Relaxed structures from a DFT study of the aqueous cleavage of the Si-Ge bond of Si(OH)3-GeH3 (a cluster model of SiGe) by OH⁻ with N(CH3)4⁺; 3 further explicit waters, its parts already together

They can include metastable forms and fragments. Learned potentials proposed many of the starting structures.

The reactants' complex (4 C, 1 Ge, 25 H, 1 N, 7 O and 1 Si atoms, singlet), relaxed in B3LYP-D4 in a continuum of water:
39
pbc="F F F"
O -1.198 -0.641 0.804
Si -1.994 -0.912 -0.55
O -1.19 -1.873 -1.639
O -2.292 0.443 -1.459
Ge -4.096 -1.961 -0.054
O -2.745 2.724 0.008
C 2.09 -0.285 -0.991
N 2.205 1.084 -0.389
C 1.035 1.917 -0.821
C 2.214 0.975 1.106
C 3.477 1.729 -0.851
O 0.559 -2.332 1.712
O -1.389 1.616 2.078
O 0.255 -3.9 -0.483
H -1.32 0.714 1.617
H -0.71 -2.652 -1.264
H -2.492 1.277 -0.965
H -3.925 -3.33 0.656
H -4.979 -1.112 0.9
H -4.983 -2.246 -1.295
H -2.232 3.47 -0.338
H 1.149 -0.733 -0.655
H 2.097 -0.186 -2.082
H 2.944 -0.885 -0.654
H 0.117 1.425 -0.485
H 1.128 2.91 -0.365
H 1.048 1.994 -1.914
H 1.277 0.506 1.425
H 3.071 0.359 1.404
H 2.301 1.983 1.528
H 4.32 1.107 -0.527
H 3.453 1.801 -1.945
H 3.543 2.727 -0.403
H 1.416 -1.881 1.703
H -0.107 -1.645 1.374
H -2.254 2.425 0.818
H -1.944 1.467 2.858
H 0.428 -3.411 0.365
H -0.274 -4.671 -0.228

The products' complex (4 C, 1 Ge, 25 H, 1 N, 7 O and 1 Si atoms, singlet), relaxed in B3LYP-D4 in a continuum of water:
39
pbc="F F F"
O 0.796 -2.07 -1.87
Si 2.107 -1.746 -0.892
O 1.679 -2.21 0.631
O 3.216 -2.899 -1.355
Ge -2.457 0.503 -3.225
O 2.618 -0.251 -1.012
C -2.777 1.155 1.07
N -1.498 0.387 1.206
C -1.117 0.298 2.653
C -0.411 1.087 0.449
C -1.683 -0.995 0.654
O 1.538 1.453 -2.713
O 2.599 -0.705 2.725
O 3.184 1.287 0.993
H 0.095 -1.401 -1.884
H 0.579 1.402 -2.585
H 3.619 -2.776 -2.227
H -2.865 0.658 -4.701
H -1.594 -0.76 -3.064
H -3.716 0.376 -2.351
H 2.505 1.977 1.013
H -3.56 0.631 1.631
H -2.623 2.162 1.477
H -3.039 1.207 0.007
H -0.177 -0.261 2.731
H -0.99 1.315 3.042
H -1.918 -0.221 3.193
H -0.289 2.094 0.864
H 0.516 0.516 0.559
H -0.699 1.141 -0.606
H -1.956 -0.912 -0.404
H -0.739 -1.54 0.761
H -2.483 -1.489 1.218
H -1.651 1.737 -2.783
H 2.853 0.089 2.183
H 1.921 0.785 -2.067
H 3.431 -1.038 3.093
H 2.951 0.703 0.193
H 2.035 -1.691 1.394

An intermediate (4 C, 1 Ge, 25 H, 1 N, 7 O and 1 Si atoms, singlet), relaxed in B3LYP-D4 in a continuum of water:
39
pbc="F F F"
O 0.771 1.563 -1.395
Si -0.804 1.499 -2.036
O -1.051 2.052 -3.616
O -1.196 3.033 -1.29
Ge -0.284 -0.786 -3.13
O -1.386 3.275 1.423
C -0.16 -1.041 1.089
N 1.124 -1.8 1.246
C 2.128 -1.305 0.248
C 0.869 -3.258 1.015
C 1.659 -1.597 2.632
O -2.931 0.928 1.462
O -2.089 0.81 -1.159
O 1.295 2.438 1.211
H 1.346 0.828 -1.65
H -1.345 2.977 -3.656
H -0.554 3.728 -1.493
H -0.634 -2.085 -2.319
H 1.229 -1.041 -3.464
H -0.967 -1.087 -4.508
H -1.352 3.226 0.433
H -0.541 -1.213 0.077
H 0.042 0.024 1.243
H -0.874 -1.409 1.835
H 2.307 -0.241 0.434
H 3.053 -1.879 0.374
H 1.72 -1.453 -0.758
H 0.134 -3.604 1.751
H 0.48 -3.384 -0.002
H 1.814 -3.801 1.134
H 2.595 -2.158 2.73
H 0.915 -1.964 3.349
H 1.837 -0.525 2.781
H -2.667 0.896 0.51
H -3.881 1.12 1.45
H -1.948 2.505 1.652
H -2.218 -0.131 -1.341
H 0.391 2.741 1.449
H 1.175 2.117 0.29

An intermediate (4 C, 1 Ge, 25 H, 1 N, 7 O and 1 Si atoms, singlet), relaxed in B3LYP-D4 in a continuum of water:
39
pbc="F F F"
O 1.201 -1.538 -2.866
Si 2.09 -1.454 -1.499
O 1.273 -2.147 -0.276
O 3.462 -2.33 -1.714
Ge -1.822 -0.002 -3.089
O 2.506 0.099 -1.163
C -2.841 1.123 0.932
N -1.599 0.436 1.413
C -1.383 0.747 2.863
C -0.423 0.917 0.618
C -1.749 -1.046 1.237
O 0.97 1.918 -2.368
O 1.991 -1.527 2.243
O 3.171 0.799 1.418
H 0.374 -0.987 -2.927
H 0.21 1.349 -2.649
H 4.108 -2.009 -2.361
H -2.55 -0.283 -4.482
H -2.67 -1.063 -2.253
H -2.729 1.249 -2.694
H 2.943 0.633 0.472
H -2.98 0.889 -0.13
H -3.691 0.756 1.52
H -2.717 2.203 1.071
H -0.472 0.236 3.196
H -1.274 1.833 2.973
H -2.251 0.39 3.429
H -0.34 2.003 0.74
H 0.477 0.42 0.991
H -0.587 0.663 -0.435
H -1.896 -1.255 0.171
H -0.838 -1.533 1.599
H -2.618 -1.377 1.817
H 1.366 2.226 -3.199
H 2.45 -0.666 2.066
H 1.967 0.82 -1.598
H 2.676 -2.111 2.601
H 2.654 1.579 1.669
H 1.542 -1.956 0.663
